Calculated properties

Formula & Space group & Functional & Remark & Result \\
\hline
Pt2Al3 & No. 164 & r²SCAN + spin-orbit coupling & not checked against measurements & squared Drude plasma energy (along a) 34.3 eV²; squared Drude plasma energy (along c) 15.8 eV² \\
L10 PtCd & - & r²SCAN & not checked against measurements & squared Drude plasma energy (along a) 45.3 eV²; squared Drude plasma energy (along c) 67.6 eV² \\
WRh3 & No. 194 & r²SCAN + spin-orbit coupling & not checked against measurements & squared Drude plasma energy (along a) 18.0 eV²; squared Drude plasma energy (along c) 21.9 eV² \\
L12 HfIr3 & - & RPBE & not checked against measurements & squared Drude plasma energy 32.8 eV² \\
hexagonal Laves phase ScRu2 & - & PBEsol & not checked against measurements & squared Drude plasma energy (along a) 13.3 eV²; squared Drude plasma energy (along c) 24.3 eV² \\
Heusler Cu2ZrAl & Fm-3m & r²SCAN & not checked against measurements & squared Drude plasma energy 30.0 eV² \\
NiAs-type platinum monobismuthide & No. 194 & RPBE & not checked against measurements & squared Drude plasma energy (along a) 51.5 eV²; squared Drude plasma energy (along c) 38.1 eV² \\
rock-salt TaC & Fm-3m & r²SCAN & not checked against measurements & squared Drude plasma energy 71.2 eV² \\